| compound | symmetry | theory | elastic compliance sum S11 + S12 at 0 K [1/TPa] | compliance coefficient S13 (0 K) [1/TPa] | compliance coefficient S33 (0 K) [1/TPa] |
|---|---|---|---|---|---|
| yttrium palladium silicide (YPd₂Si₂) | I4/mmm, no. 139 | r²SCAN | 6.45 | -3.42 | 8.10 |
| SnBe₂GeAs₄ | I4̄, no. 82 | r²SCAN | 7.44 | -2.72 | 10.2 |